{"formula": "tetragonal Cr₂CsNS₂", "sg": "P4/mmm", "xc": "PBE", "mean atomic volume [Å^3/atom]": 19}
{"formula": "monoclinic BaO₆PoRa₂", "sg": "C2/m", "xc": "HSE06", "theoretical band gap [eV]": 3.4}
{"formula": "rhombohedral AuLuO₂", "sg": "R3̄m", "xc": "r2SCAN", "volumetric mass density [g/cc]": 10.74, "atomization energy per atom [eV/atom]": 5.78}
{"formula": "tetragonal I₇Li₇Sn₃Te₃", "sg": "P4/mmm", "xc": "r2SCAN+rVV10", "mean atomic volume [Å^3/atom]": 29}
{"formula": "Y2Te3", "sg": "R-3m", "case": "compare: structure", "xc": "LDA against the same structure", "ΔE (LDA) relative to the lower-lying structure reported for this attempt [meV per atom]": 69}
{"formula": "KCo2As2", "sg": "I4/mmm", "xc": "r2SCAN+rVV10", "magnetic moment per atom [μB/atom]": 0.0}
{"formula": "rhombohedral bismuth oxide", "sg": "R3̄c", "measured": "Bi2O3 (β, tetragonal, P-421c): band gap 2.58 eV", "xc": "HSE06", "theoretical Eg (direct) [eV]": 3.55}
{"formula": "tetragonal Fe₂Pt", "sg": "I4/mmm", "xc": "r2SCAN", "magnetic moment per atom [μB/atom]": 2.1}
{"formula": "ThNBr", "sg": "P63/mmc", "case": "no spin", "xc": "r2SCAN+rVV10", "mean atomic volume [Å^3/atom]": 22}
{"formula": "monoclinic Co₇Hf₂", "sg": "C2/m", "case": "spin polarisation off", "xc": "r2SCAN", "volumetric mass density [g/cc]": 11.66, "atomization energy per atom [eV/atom]": 5.06, "density of states at the Fermi level [per eV per atom]": 1.472}
{"formula": "monoclinic La₂MnO₆Pd", "sg": "P2₁/c", "xc": "r2SCAN+U", "ΔHf [eV/atom]": -2.6}
{"formula": "tetragonal Br₂Cl₃Cs₂Pd", "sg": "I4/mmm", "xc": "HSEsol", "theoretical Eg (direct) [eV]": 1.20, "volumetric mass density [g/cc]": 3.91, "decomposition energy (negative if stable) [meV per atom]": 15}
{"formula": "trigonal Bi₂O₆Sr", "sg": "P3̄1m", "xc": "r2SCANh", "magnetic moment per atom [μB/atom]": 0.0}
{"formula": "hexagonal yttrium nitride", "sg": "P6₃/mmc", "measured": "YN (fcc, Fm-3m): formation enthalpy -71.5 kcal/mol, or -1.55 eV/atom (298 K)", "xc": "PBE", "ΔHf [eV/atom]": -1.6}
{"formula": "rhombohedral B₂O₆SrTi", "sg": "R3̄", "xc": "r2SCAN", "shear modulus [GPa]": 54, "Young's modulus [GPa]": 141}
{"formula": "scheelite-type sodium bismuth tungstate", "sg": "I4̄", "xc": "HSE06 with spin-orbit coupling", "minimum direct gap minus fundamental gap from HSE06 with spin-orbit coupling [eV]": 0.37, "Eg(HSE06) − Eg(HSE06+SOC) [eV]": 0.61}
{"formula": "ScSeBr", "sg": "Pmmn", "xc": "r2SCAN+rVV10", "mean atomic volume [Å^3/atom]": 27}
{"formula": "tetragonal PdSe₄SnTl₂", "sg": "I4/mcm", "xc": "r2SCAN+rVV10", "magnetic moment per atom [μB/atom]": 0.0}
{"formula": "triclinic Br₃HS₂", "sg": "P1", "xc": "rev-vdW-DF2", "mean atomic volume [Å^3/atom]": 28}
{"formula": "orthorhombic Fe₂ScSi₂", "sg": "Pbcm", "case": "spin polarisation off", "xc": "r2SCAN", "bulk modulus B0 [GPa]": 189}
{"formula": "LaCu6Si2", "sg": "Cmcm", "case": "no spin", "xc": "r2SCAN", "volumetric mass density [g/cc]": 6.99, "atomization energy per atom [eV/atom]": 4.30, "density of states at the Fermi level [per eV per atom]": 0.304}
{"formula": "monoclinic O₈RbSbV₂", "sg": "C2/m", "case": "spin polarisation off", "xc": "r2SCAN", "volumetric mass density [g/cc]": 3.61, "atomization energy per atom [eV/atom]": 5.21}
{"formula": "orthorhombic MgNaO₄V", "sg": "Cmcm", "xc": "r2SCAN", "magnetic moment per atom [μB/atom]": 0.0}
{"formula": "Ca2LuSbO6", "sg": "R3", "xc": "r2SCANh", "magnetic moment per atom [μB/atom]": 0.0}